DFT results

Cleavage along a (111) plane doped with S at Al sites in Al in Fm-3m, No. 225 (3.63 S atoms/nm² (1 per 4 primitive surface cells), charge-neutral supercell, cleaved between atomic layers 2.30 Å apart) was studied in RPBE on rescaled r²SCAN geometries (remark: not checked against measurements), where its change in rigid work of separation per S atom relative to the pure crystal equals -0.90 eV, its maximum traction under rigid separation (estimated at the r2SCAN peak-traction opening) equals 7.70 GPa and its relative change in maximum cleavage stress with respect to the pristine crystal, estimated at the separation where the r²SCAN traction peaks equals -28.8 %.